DFT results

Compound	Space group	Case	Theory	Remark	Result
Li3SrNb4O12	Im-3	neutral antisite strontium on the lithium sublattice (Sr_Li), 40-site supercell	HISS	-	density of states within about 0.4 eV of the Fermi level 0.155 states/eV per atom
K3Ta2PbO9	P-3m1	neutral missing potassium atom (v_K) (site 2 of 2), 30-site supercell	PBEsol	-	density of states within about 0.4 eV of the Fermi level 0.545 states/eV per atom
PtNi2Te3Se3	R3	-	r²SCAN+rVV10	-	density of states within about 0.4 eV of the Fermi level 0.435 states/eV per atom
Sc2Cu2Zn3	C2/m	-	HSE06	-	density of states within about 0.4 eV of the Fermi level 0.440 states/eV per atom
Co11Pd3	P3m1	-	PBEsol	-	density of states within about 0.4 eV of the Fermi level 0.942 states/eV per atom; spin polarisation near the Fermi level -54.79 %; shear modulus (Hill average) 100.6 GPa; Young's modulus (Hill average) 263.1 GPa; elastic constant C11 377.8 GPa; elastic constant C12 177.3 GPa
HfTaSnSe6	Cm	neutral missing selenium atom (v_Se) (next to 2 Hf and 1 Ta), 27-site supercell	r²SCAN+D3(BJ)	-	density of states within about 0.4 eV of the Fermi level 0.226 states/eV per atom
Sc5Te4	I4/m	neutral He interstitial, 27-atom cell	PBEsol	-	density of states within about 0.4 eV of the Fermi level 1.000 states/eV per atom
Ag4SnBi	F-43m	antimony atom occupying a bismuth lattice site (Sb_Bi), 1/4 substitution	optB88-vdW	-	density of states within about 0.4 eV of the Fermi level 0.335 states/eV per atom
Cs4CaF5	I4/m	neutral interstitial calcium (Ca_i), 30-site supercell	LDA	-	density of states within about 0.4 eV of the Fermi level 0.207 states/eV per atom
Mg2Sc6CO	Fm-3m	Cd substituting for Mg, 1 in 6	LDA	-	density of states within about 0.4 eV of the Fermi level 0.956 states/eV per atom
La2RuNi3Si4	P-4m2	copper atom occupying a ruthenium lattice site (Cu_Ru), 1/4 substitution	HSE06	-	density of states within about 0.4 eV of the Fermi level 0.369 states/eV per atom
NbW4AlN6	P3m1	neutral antisite aluminum on the tungsten sublattice (Al_W) (site 3 of 4), 48-site supercell	HISS	-	density of states within about 0.4 eV of the Fermi level 0.395 states/eV per atom
CuCo3Ni2S8	R3m	-	HSEsol	-	density of states within about 0.4 eV of the Fermi level 0.320 states/eV per atom
Ca2Zn3Ga4Sn	P-4m2	neutral antisite tin on the calcium sublattice (Sn_Ca), 30-site supercell	PBEsol	-	density of states within about 0.4 eV of the Fermi level 0.265 states/eV per atom
Zr3Ni2Si4	C2/m	neutral missing zirconium atom (v_Zr) (12-fold site), 27-site supercell	rMS-RPBEl	-	density of states within about 0.4 eV of the Fermi level 0.478 states/eV per atom
Hf4AlGe7	C2	neutral missing hafnium atom (v_Hf) (next to 2 Al and 8 Ge), 48-site supercell	vdW-DF-C09	-	density of states within about 0.4 eV of the Fermi level 0.277 states/eV per atom
PtCu3	P63/mmc	Ga substituting for Pt, 25% Ga	r²SCAN+SOC	-	density of states within about 0.4 eV of the Fermi level 0.345 states/eV per atom
Cr2TiTa2C5	R3m	-	MS-PBEl	not the ground state	density of states within about 0.4 eV of the Fermi level 0.320 states/eV per atom; spin polarisation near the Fermi level 28.56 %; largest spin moment on one atom 2.344 μB
Nb3AlC2N2	P3m1	neutral missing carbon atom (v_C) (site 1 of 2), 32-site supercell	PBEsol	-	density of states within about 0.4 eV of the Fermi level 0.488 states/eV per atom
Ti3Ir2Si3	Cmcm	neutral Ti vacancy (10-fold site), 48-atom cell	BEEF-vdW	-	density of states within about 0.4 eV of the Fermi level 0.690 states/eV per atom
Ta2CrCo	P4/mmm	-	LDA	-	density of states within about 0.4 eV of the Fermi level 0.938 states/eV per atom
Ti4MnSe8	R-3m	phosphorus atom occupying a selenium lattice site (P_Se) (3-fold site), 1/16 substitution	r2SCAN	-	density of states within about 0.4 eV of the Fermi level 0.426 states/eV per atom; spin polarisation near the Fermi level -13.30 %; net spin moment of the cell 8.201 μB; largest spin moment on one atom 4.129 μB
ZrTa3Nb4	P4/mmm	sodium atom occupying a zirconium lattice site (Na_Zr), 1/4 substitution	PBEsol	-	density of states within about 0.4 eV of the Fermi level 1.363 states/eV per atom
Y3IrRhPtZn3	P3	-	HSE06	-	density of states within about 0.4 eV of the Fermi level 0.453 states/eV per atom
1T-TaS2	P-3m1	Se substituting for Ta, 1 in 9	r²SCAN+rVV10	-	density of states within about 0.4 eV of the Fermi level 0.381 states/eV per atom
orthorhombic RuB2	-	molybdenum atom occupying a ruthenium lattice site (Mo_Ru), 1/8 substitution	AM05	doubtful: the average over energy may be far from the value at the Fermi level itself, and can even change the other way	density of states within about 0.4 eV of the Fermi level 0.203 states/eV per atom
Mg20NiRh15Bi4	I4mm	-	r²SCAN+SOC	-	density of states within about 0.4 eV of the Fermi level 0.467 states/eV per atom
Ag2V3S6Se	P31m	neutral antisite selenium on the silver sublattice (Se_Ag), 36-site supercell	PBEsol	doubtful: the cells may differ in a second way, such as a distortion that only some of them made, so their differences needn't come from the stated change	density of states within about 0.4 eV of the Fermi level 0.437 states/eV per atom
HfTi5N6	P4/mmm	neutral N vacancy (site 3 of 4), 48-atom cell	r²SCAN+SOC	-	density of states within about 0.4 eV of the Fermi level 0.420 states/eV per atom
Ag2In	P-62m	Al substituting for In (site 1 of 2), 1 in 9	LDA	doubtful: the k-mesh, or the interpolation on it, may be too coarse	density of states within about 0.4 eV of the Fermi level 0.294 states/eV per atom
Co2ZrSi2	I4/mmm	-	MS0	-	density of states within about 0.4 eV of the Fermi level 0.403 states/eV per atom
Mn2FePd3Ni3	R32	-	HSE06	not the ground state	density of states within about 0.4 eV of the Fermi level 0.314 states/eV per atom; spin polarisation near the Fermi level -33.22 %; largest spin moment on one atom 4.249 μB; energy of mixing from FePdNi and MnPdNi in the P-6m2 structure -50.20 meV/atom